DFT results

HSEsol run on BeS2Zn (Pmc2_1, orthorhombic) (remark: doubtful) finished: average electron effective mass = 0.37 m0
HSE06 run on Al7As2P2Sb3 (I-4m2, tetragonal) finished: average electron effective mass = 0.25 m0
r2SCAN run on BBr2Mg2O3Rb (R32, rhombohedral) finished: average electron effective mass = 0.45 m0
rev-vdW-DF2 run on BiGaO3 (Cm, monoclinic) finished: average electron effective mass = 0.37 m0
PBEsol run on AsBr2Cl4NaRb2 (I4/mmm, tetragonal) finished: average electron effective mass = 0.48 m0
r2SCAN run on As3Ga3InSb (Pm, monoclinic) (remark: doubtful: the gap is so narrow that the bands may be inverted) finished: average electron effective mass = 0.02 m0
r2SCAN run on Ca2CdO6W (R3, rhombohedral) finished: average electron effective mass = 1.29 m0
mTASK run on Au2BaTe4Ti (I222, orthorhombic) (remark: doubtful) finished: average electron effective mass = 1.19 m0
r2SCAN run on As2NaTa (I-42d, tetragonal) finished: average electron effective mass = 0.81 m0
LDA run on Ba2O3Sr (Immm, orthorhombic) finished: average electron effective mass = 0.50 m0
r²SCAN+rVV10 run on Ag2Rb2Se4Ti (C222, orthorhombic) finished: average electron effective mass = 0.86 m0
PBEsol run on Ag3CuFr2Rb2Te4 (Cm, monoclinic) finished: average electron effective mass = 0.06 m0
PBEsol run on Al3P2As (P3m1) finished: average electron effective mass = 0.32 m0
PBEsol run on CaZn2As2 (P-3m1), -3% biaxial strain in the (0001) plane, other dimensions held finished: average electron effective mass = 0.30 m0
optB88-vdW run on I2Pb2Te (R-3m, rhombohedral) finished: average electron effective mass = 0.24 m0
rVV10 run on AsPO2F6 (P-1) finished: average electron effective mass = 1.18 m0
r²SCAN+rVV10 run on Mg4SSe2Te (P-4m2) finished: average electron effective mass = 0.23 m0
rSCAN run on HfMg2N4Ti (P2/m, monoclinic) (remark: doubtful) finished: average electron effective mass = 0.44 m0
r2SCAN run on CaF4Ge (Amm2, orthorhombic) finished: average electron effective mass = 0.58 m0
HSE06 run on Ge6S2SeTe3 (Cm, monoclinic) (remark: doubtful: it relaxed to a cell whose proportions differ from the given one's by over 8%) finished: average electron effective mass = 0.21 m0
r2SCAN run on Mg2ORaS2 (Immm, orthorhombic) finished: average electron effective mass = 0.45 m0
HSE06+D3(BJ) run on La4S3Sb2 (P-3m1, trigonal) finished: average electron effective mass = 0.52 m0
N12 run on Cd2PbS3 (Imm2, orthorhombic) finished: average electron effective mass = 0.73 m0
PBEsol run on Be2N3SbSi2 (C2, monoclinic) finished: average electron effective mass = 0.64 m0